{"compound": "monoclinic ordered Mg0.5Zn0.5SiO3", "space_group": "Cm", "system": "1 + 1 superlattice", "method": "DFT (PBE)", "Mg–neighbour distance averaged over the 6 closest atoms [Å]": 2.262, "Zn–neighbour distance averaged over the 6 closest atoms [Å]": 2.266}
{"compound": "orthorhombic MgFeS2O8", "space_group": "Amm2", "system": "2 + 2 superlattice", "method": "DFT (PBE)", "Mg–neighbour distance averaged over the 6 closest atoms [Å]": 2.123}